According to r2SCAN + a Boltzmann size-effect model, AuCd-type MoPt ((101)-oriented single crystal, current direction [010], completely diffuse boundary scattering at the surfaces) (remark: not checked against measurements; its bulk resistivity comes from a calculation that missed its lab check) has a 295 K resistivity of a square nanowire, 5 nm × 5 nm cross-section of 20.6 μΩ-cm, a 295 K resistivity of a square nanowire, 10 nm × 10 nm cross-section of 17.4 μΩ-cm and a 295 K resistivity of a square nanowire, 20 nm × 20 nm cross-section of 15.5 μΩ-cm.
According to RPBE + a Boltzmann size-effect model, CaGe2Rh2 in #139 (monocrystalline, zero surface specularity, mean over crystallographic orientations) (remark: not checked against measurements; its bulk resistivity comes from a calculation that missed its lab check) has a 295 K resistivity of a square nanowire, 5 nm × 5 nm cross-section of 54.0 μΩ-cm, a 295 K resistivity of a square nanowire, 10 nm × 10 nm cross-section of 34.8 μΩ-cm, a 295 K resistivity of a square nanowire, 20 nm × 20 nm cross-section of 24.9 μΩ-cm and a 295 K resistivity of a square nanowire, 50 nm × 50 nm cross-section of 19.2 μΩ-cm.
According to r2SCAN with spin–orbit coupling + a Boltzmann size-effect model, Sc2RuIn in P4/mmm (averaged over orientations, single crystal with fully diffuse surfaces) (remark: not checked against measurements; its bulk resistivity comes from a calculation that missed its lab check) has a 295 K resistivity of a square nanowire, 5 nm × 5 nm cross-section of 59.1 μΩ-cm, a 295 K resistivity of a square nanowire, 10 nm × 10 nm cross-section of 36.9 μΩ-cm, a 295 K resistivity of a square nanowire, 20 nm × 20 nm cross-section of 25.7 μΩ-cm and a 295 K resistivity of a square nanowire, 50 nm × 50 nm cross-section of 19.3 μΩ-cm.
According to r2SCAN + a Boltzmann size-effect model, ZrNi2Al5 in I4/mmm ((110) top surface, current in that plane and perpendicular to [1-10], single crystal with fully diffuse surfaces) (remark: not checked against measurements; its bulk resistivity comes from a calculation that missed its lab check) has a 295 K resistivity of a square nanowire, 5 nm × 5 nm cross-section of 115 μΩ-cm, a 295 K resistivity of a square nanowire, 10 nm × 10 nm cross-section of 71.2 μΩ-cm and a 295 K resistivity of a square nanowire, 20 nm × 20 nm cross-section of 48.5 μΩ-cm.
At the r2SCAN + a Boltzmann size-effect model level, hcp Zn in P63/mmc (averaged over orientations, single crystal with fully diffuse surfaces) (remark: not checked against measurements) shows a 295 K resistivity of a square nanowire, 5 nm × 5 nm cross-section of 26.3 μΩ-cm, a 295 K resistivity of a square nanowire, 10 nm × 10 nm cross-section of 16.7 μΩ-cm, a 295 K resistivity of a square nanowire, 20 nm × 20 nm cross-section of 11.7 μΩ-cm and a 295 K resistivity of a square nanowire, 50 nm × 50 nm cross-section of 8.84 μΩ-cm.
According to RPBE + a Boltzmann size-effect model, AlAu2Ti in #225 (monocrystalline, zero surface specularity, mean over crystallographic orientations) (remark: not checked against measurements; its bulk resistivity comes from a calculation that missed its lab check; the lattice has imaginary phonons at 295 K in one or more functionals) has a 295 K resistivity of a square nanowire, 5 nm × 5 nm cross-section of 76.3 μΩ-cm, a 295 K resistivity of a square nanowire, 10 nm × 10 nm cross-section of 63.2 μΩ-cm, a 295 K resistivity of a square nanowire, 20 nm × 20 nm cross-section of 57.1 μΩ-cm and a 295 K resistivity of a square nanowire, 50 nm × 50 nm cross-section of 53.7 μΩ-cm.
According to PBEsol + a Boltzmann size-effect model, Cd3In in #221 ((111)-oriented single crystal, current direction [10-1], completely diffuse boundary scattering at the surfaces) (remark: not checked against measurements; its bulk resistivity comes from a calculation that missed its lab check; the lattice has imaginary phonons at 295 K in one or more functionals) has a 295 K resistivity of a square nanowire, 5 nm × 5 nm cross-section of 23.7 μΩ-cm, a 295 K resistivity of a square nanowire, 10 nm × 10 nm cross-section of 15.6 μΩ-cm and a 295 K resistivity of a square nanowire, 20 nm × 20 nm cross-section of 11.6 μΩ-cm.
According to PBEsol + a Boltzmann size-effect model, AlAu in #11 (monocrystalline, zero surface specularity, mean over crystallographic orientations) (remark: not checked against measurements; its bulk resistivity comes from a calculation that missed its lab check) has a 295 K resistivity of a square nanowire, 5 nm × 5 nm cross-section of 42.5 μΩ-cm, a 295 K resistivity of a square nanowire, 10 nm × 10 nm cross-section of 27.1 μΩ-cm, a 295 K resistivity of a square nanowire, 20 nm × 20 nm cross-section of 19.2 μΩ-cm and a 295 K resistivity of a square nanowire, 50 nm × 50 nm cross-section of 14.6 μΩ-cm.
According to r2SCAN with spin–orbit coupling + a Boltzmann size-effect model, Ag2MgZn in #225 (monocrystalline, zero surface specularity, mean over crystallographic orientations) (remark: not checked against measurements; its bulk resistivity comes from a calculation that missed its lab check) has a 295 K resistivity of a square nanowire, 5 nm × 5 nm cross-section of 22.0 μΩ-cm, a 295 K resistivity of a square nanowire, 10 nm × 10 nm cross-section of 13.4 μΩ-cm, a 295 K resistivity of a square nanowire, 20 nm × 20 nm cross-section of 9.01 μΩ-cm and a 295 K resistivity of a square nanowire, 50 nm × 50 nm cross-section of 6.38 μΩ-cm.
According to RPBE + a Boltzmann size-effect model, Os2Sc in #194 (monocrystalline, zero surface specularity, mean over crystallographic orientations) (remark: not checked against measurements; its bulk resistivity comes from a calculation that missed its lab check; the mean free path is too short for Boltzmann transport to be reliable) has a 295 K resistivity of a square nanowire, 5 nm × 5 nm cross-section of 110 μΩ-cm, a 295 K resistivity of a square nanowire, 10 nm × 10 nm cross-section of 95.3 μΩ-cm, a 295 K resistivity of a square nanowire, 20 nm × 20 nm cross-section of 88.3 μΩ-cm and a 295 K resistivity of a square nanowire, 50 nm × 50 nm cross-section of 84.3 μΩ-cm.
According to PBEsol + a Boltzmann size-effect model, Al2Pt3Sr in #191 (monocrystalline with (10-11) top facet, current flow in the plane of that facet and normal to [-12-10], zero surface specularity) (remark: not checked against measurements; its bulk resistivity comes from a calculation that missed its lab check; the lattice has imaginary phonons at 295 K in one or more functionals) has a 295 K resistivity of a square nanowire, 5 nm × 5 nm cross-section of 80.2 μΩ-cm, a 295 K resistivity of a square nanowire, 10 nm × 10 nm cross-section of 48.9 μΩ-cm and a 295 K resistivity of a square nanowire, 20 nm × 20 nm cross-section of 33.1 μΩ-cm.
According to r2SCAN + a Boltzmann size-effect model, β′-AgZn in #221 ((001)-oriented single crystal, current direction [100], completely diffuse boundary scattering at the surfaces) (remark: not checked against measurements; its bulk resistivity comes from a calculation that missed its lab check) has a 295 K resistivity of a square nanowire, 5 nm × 5 nm cross-section of 19.3 μΩ-cm, a 295 K resistivity of a square nanowire, 10 nm × 10 nm cross-section of 12.4 μΩ-cm and a 295 K resistivity of a square nanowire, 20 nm × 20 nm cross-section of 8.92 μΩ-cm.
At the RPBE + a Boltzmann size-effect model level, PSn in #107 (monocrystalline, zero surface specularity, mean over crystallographic orientations) (remark: not checked against measurements; its bulk resistivity comes from a calculation that missed its lab check) shows a 295 K resistivity of a square nanowire, 5 nm × 5 nm cross-section of 118 μΩ-cm, a 295 K resistivity of a square nanowire, 10 nm × 10 nm cross-section of 72.8 μΩ-cm, a 295 K resistivity of a square nanowire, 20 nm × 20 nm cross-section of 50.2 μΩ-cm and a 295 K resistivity of a square nanowire, 50 nm × 50 nm cross-section of 37.2 μΩ-cm.
According to r2SCAN + a Boltzmann size-effect model, hexagonal WC in P-6m2 (averaged over orientations, single crystal with fully diffuse surfaces) (remark: not checked against measurements; its bulk resistivity comes from a calculation that missed its lab check) has a 295 K resistivity of a square nanowire, 5 nm × 5 nm cross-section of 69.1 μΩ-cm, a 295 K resistivity of a square nanowire, 10 nm × 10 nm cross-section of 41.1 μΩ-cm, a 295 K resistivity of a square nanowire, 20 nm × 20 nm cross-section of 26.8 μΩ-cm and a 295 K resistivity of a square nanowire, 50 nm × 50 nm cross-section of 18.0 μΩ-cm.
According to r2SCAN + a Boltzmann size-effect model, NiAs-type NiSb ((0001)-oriented single crystal, current direction [11-20], completely diffuse boundary scattering at the surfaces) (remark: not checked against measurements; its bulk resistivity comes from a calculation that missed its lab check) has a 295 K resistivity of a square nanowire, 5 nm × 5 nm cross-section of 30.9 μΩ-cm, a 295 K resistivity of a square nanowire, 10 nm × 10 nm cross-section of 19.1 μΩ-cm and a 295 K resistivity of a square nanowire, 20 nm × 20 nm cross-section of 13.2 μΩ-cm.
According to r2SCAN + a Boltzmann size-effect model, IrO2 in P42/mnm ((101) top surface, current in that plane and perpendicular to [010], single crystal with fully diffuse surfaces) (remark: not checked against measurements; its bulk resistivity comes from a calculation that missed its lab check) has a 295 K resistivity of a square nanowire, 5 nm × 5 nm cross-section of 36.6 μΩ-cm, a 295 K resistivity of a square nanowire, 10 nm × 10 nm cross-section of 22.5 μΩ-cm and a 295 K resistivity of a square nanowire, 20 nm × 20 nm cross-section of 15.4 μΩ-cm.